Relaxed structures from a DFT study of the aqueous cleavage of the Si-O bond of SiF3-OSi(OH)3 (a cluster model of SiO2) by water (helped by HF); 3 further explicit waters

They can include metastable forms and fragments. Learned potentials proposed many of the starting structures.

The products' complex (4 F, 12 H, 8 O and 2 Si atoms, singlet), relaxed in B3LYP-D4 in a continuum of water:
26
pbc="F F F"
O 2.444 -3.287 0.813
Si 1.452 -2.042 0.415
O 2.257 -0.625 0.483
O 1.001 -2.453 -1.092
O 0.199 -1.887 1.465
Si -2.175 0.742 0.308
F -2.851 1.91 -0.594
F -2.362 -0.76 -0.278
F -3.536 0.581 1.261
O -0.653 0.822 -0.657
F 1.161 1.441 1.964
O 0.965 2.814 -0.584
O -1.251 1.212 1.624
O -0.281 -0.669 -2.761
H 2.826 -3.296 1.704
H 1.878 0.115 0.998
H 0.533 -1.813 -1.674
H -0.553 0.299 -1.51
H -0.054 1.647 -0.67
H 0.282 -0.29 -3.457
H 0.547 3.69 -0.604
H -0.502 -2.554 1.456
H 0.174 1.343 1.831
H -1.74 1.334 2.454
H 1.316 2.72 0.32
H -1.077 -0.992 -3.214

The reactants' complex (4 F, 12 H, 8 O and 2 Si atoms, singlet), relaxed in B3LYP-D4 in a continuum of water:
26
pbc="F F F"
O 1.208 -1.517 0.325
Si -0.395 -1.787 0.448
O -0.802 -3.351 0.237
O -0.97 -1.418 1.91
O -1.1 -0.859 -0.712
Si -2.056 -0.123 -1.72
F -2.689 -1.161 -2.745
F -3.288 0.587 -1.022
F -1.302 0.94 -2.619
O 1.947 0.788 1.904
F -1.029 2.197 -0.003
O -0.789 1.185 2.495
O 1.294 1.962 -0.448
O 1.91 -0.258 -1.968
H 1.534 -1.123 -0.525
H -0.434 -3.842 -0.513
H -0.947 -0.466 2.198
H 1.64 1.606 0.417
H 1.839 -0.105 1.518
H -1.013 1.651 1.658
H 1.075 0.969 2.316
H -1.322 1.597 3.193
H 0.002 2.094 -0.241
H 1.467 1.236 -1.095
H 2.835 -0.298 -2.262
H 1.383 -0.506 -2.745
